| crystal | system | functional | remark | gallium 2p core-level binding energy minus its mean value in the film without defects [eV] |
|---|---|---|---|---|
| amorphous InGaZnO4 (cooled at 270 K/ps) | Ga atom (neighbours O at 1.81, 1.82, 1.84 and 1.93 Å; nearest metal Ga at 2.90 Å; 2.45 Å from the defect) at interstitial H (charge +1; as a hydroxyl; nearest metals Ga at 2.5 Å, Zn at 2.5 Å, Ga at 2.7 Å, Ga at 3.4 Å and In at 3.4 Å) | r2SCAN ΔSCF | not checked against measurements; a learned potential made the glass; without the cell's charged background, about 0.2 eV higher per unit of positive charge | 0.54 |